PET-OMat-S (machine-learned potential) run on trigonal SbAl3N2P2 (#156) finished: lowest optical phonon frequency at Γ (imaginary shown as negative) = 35.76 cm-1
Stillinger-Weber (force field) run on CdZnSe2 (P3m1), -2.4% biaxial strain in the (0001) plane finished: lowest optical phonon frequency at Γ (imaginary shown as negative) = 75.62 cm-1